DFT results

hexagonal lanthana (P-3m1, #164), N_O-Va_O associate, lowest-energy configuration for each charge state by HSE06 (remark: not checked against measurements) => lowest principal value of the force dipole tensor at defect charge q = +1, Fermi level at the top of the valence band (positive when it dilates the crystal) 0.7 eV, elastic dipole tensor, middle principal component, q = +1, EF at VBM, positive if the defect expands the lattice 2.3 eV, largest principal value of the elastic dipole tensor in charge state +1 with the Fermi level at the VBM (positive for lattice expansion) 3.9 eV
HZO (Pc, #7), Al_Zr-C_O associate, alloy with ordered site occupancies, energetically preferred defect structure taken separately for each charge by HSE06 (remark: the pair may not be bound; not checked against measurements) => lowest principal value of the force dipole tensor at defect charge q = -3, Fermi level at the top of the valence band (positive when it dilates the crystal) 0.9 eV, elastic dipole tensor, middle principal component, q = -3, EF at VBM, positive if the defect expands the lattice 10.3 eV, largest principal value of the elastic dipole tensor in charge state -3 with the Fermi level at the VBM (positive for lattice expansion) 19.9 eV
β-Ga2O3 (C2/m), C on O's site, in its lowest form at each charge by r2SCAN (remark: not checked against measurements) => lowest principal value of the force dipole tensor at defect charge q = +4, Fermi level at the top of the valence band (positive when it dilates the crystal) 4.2 eV, elastic dipole tensor, middle principal component, q = +4, EF at VBM, positive if the defect expands the lattice 11.1 eV, largest principal value of the elastic dipole tensor in charge state +4 with the Fermi level at the VBM (positive for lattice expansion) 17.0 eV
disilicon dinitride oxide (Cmc21, #36), Al_Si defect, lowest-energy configuration for each charge state by DD-r²SCAN (remark: not checked against measurements) => lowest principal value of the force dipole tensor at defect charge q = -1, Fermi level at the top of the valence band (positive when it dilates the crystal) 5.7 eV, elastic dipole tensor, middle principal component, q = -1, EF at VBM, positive if the defect expands the lattice 8.4 eV, largest principal value of the elastic dipole tensor in charge state -1 with the Fermi level at the VBM (positive for lattice expansion) 10.5 eV